{"compound": "ordered In0.25Ga0.75P", "space_group": "R3m", "system": "+3% biaxial strain parallel to (0001)", "method": "GW (G0W0 from PBE)", "theoretical band gap [eV]": 1.39}